HISS predicts that a thin film exposing the (100) face of YPd₂Ga (about 7 Å thick, with Al for the outermost Ga) has a DOS near E_F (about ±0.2 eV) of 0.529 states/eV per atom. DFT (r2SCAN) gives monoclinic Rb₂Na₂Cu₂SbP (Pm) a bulk modulus B of 26 GPa. HSEsol gives substitutional Sc on the Y site in beta-YPS (16.7% Sc) a theoretical widest band gap in the vicinity of the Fermi level of 6.617 eV and a theoretical HOMO-LUMO gap of 6.617 eV. HSEsol gives the (010) surface of orthorhombic ordered Mg₀.₅Zn₀.₅Se (Pmc2₁) (21.3 Å film) a theoretical lowest direct bandgap of 2.879 eV. DFT (LDA) predicts that a neutral Ga-on-As antisite (site 1 of 3) in tetragonal Ga₃As₂Sb (P4̄m2) (24-atom cell, from the pure elements) (remark: doubtful: it includes the strain energy of another functional's geometry) has an E_form of 1.5 eV. SCAN+rVV10 gives a 2D sheet of monoclinic MgV₂Cl₆ (C2/m) (1 layer) (remark: not the ground state) a CBM depth below vacuum of 2.7 eV. rMS-RPBEl gives skutterudite NdRu₄Sb₁₂ a DOS near E_F (about ±0.4 eV) of 0.639 states/eV per atom, a spin polarisation in the vicinity of the Fermi level of 17.83 % and a maximum site-projected spin moment of 2.943 μB. HISS gives the (010) surface of monoclinic BiSb₃Te₆ (P2₁/m) (8.5 Å film) (remark: doubtful: it includes the strain energy of another functional's geometry) a surface energy σ of 0.2 J/m^2.